DFT results

TiMoPtNi [Pmmm] was studied in DFT (PBEsol), where its mean atomic volume equals 13.8 Å³/atom.